## O-covered Ir(111) (0.25 ML, fcc sites, 2×2), N atom (in N2; bonded to N, and to Ir of the surface) of reacted N2O (split into N2 (on Ir) and O (on Ir)), coverage 0.98 per nm²
r2SCAN+rVV10 results
remark: other products may be lower
N–N bond length: 1.11 Å
N–Ir bond length to the surface: 1.94 Å
height z (z = 0 at the top heavy atom of the adsorbate-free surface): 0.8 Å

## ruthenium monoaluminide in No. 221, ledge along [11̄1] on the (110)-oriented surface, unreconstructed, one layer high
r2SCAN+rVV10 on rescaled PBEsol geometries results
remark: not checked against measurements; run without spin, though a magnetic state lies lower; not resolved from the numerical error
step-step interaction coefficient A (energy per unit length A/w², terrace width w): -170 meV Å

## bare β-Si3N4(0001), N atom (bonded to 2 C and Hf, and to Si of the surface; one of 3 alike) of intact adsorbed Hf(NMe2)4, coverage 0.67 per nm²
r2SCAN+rVV10 results
remark: the surface is metastable, as it has a lower form; partly dissociated, with a bond stretched by over 18%
N–C bond length: 1.49 Å
N–Hf bond length: 2.48 Å
N–Si bond length to the surface: 1.80 Å
height z (z = 0 at the top heavy atom of the adsorbate-free surface): 1.4 Å

## Si-C bond breaking by HF₂⁻ in the water-solvated Si(OH)F₂-CH₃ cluster model of a low-permittivity organosilicate, 3 further explicit waters, etchant at 1 mol/L, associative path
ωB97M-V/C-PCM//B3LYP-D4 results
remark: this method missed its lab check; the change with temperature is unreliable; B3LYP-D4 and ωB97M-V disagree, so the saddle may be misplaced
decadic logarithm of the Eyring–Polanyi rate per bond in s⁻¹ at 80 °C with etchant at 1 mol dm⁻³: -7.3

## Th at the Ir/TiN coincidence phase boundary with (111) planes facing each other and N-terminated TiN, one solute atom per 1.02 nm², matched at 16:13 surface cells, rotated by 13.9°, TiN strained by 0.8% and 0.8%
r2SCAN results
remark: not checked against measurements; an idealized interface, with no sites tried inside the TiN
free-surface segregation energy of a substitutional solute in bulk iridium, segregated to the TiN fracture surface (negative if bound): -5.56 eV

## gaseous Hf(NCO)3⁻, singlet, anion of: tris(isocyanato)hafnium
ωB97X-D3(BJ) results
Hf partial atomic charge (Hirshfeld): 0.33 e
Hirshfeld charge on each isocyanato ligand: -0.44 e

## bare monoclinic ZrO₂(1̄11) substrate, ordered monolayer of the phosphonic acid C11H25O3P (R-PO(OH)2 → RPO3H* + H*, R = undecyl, H* on a surface anion)
rev-vdW-DF2 results
remark: this kind of calculation missed its lab check; at one density or more, a proton has passed between the heads, so the equation gives their average form; at one density or more, protons moved, so the layer isn't quite the equation's product
most favorable packing density by energy per molecule (2.25 or 4.51): 2.25 molecules/nm²

## interstitial-type H defect near the boundary of non-crystalline HfO₂ on non-crystalline InGa₃Zn₂O₈, 6.3 Å into the amorphous InGa3Zn2O8 from interface 1, bonded to 1 O at charge +1, bonded to 1 Ga + 1 Zn at charge -1
HSE06 results
remark: one site in one model
net spin moment, q = +1: 0.00 Bohr magnetons
distance from the H atom to its nearest bonded neighbor, O, in the +1 charge state: 0.976 Å
intrinsic atomic orbital charge, H atom, q = +1: 0.37 e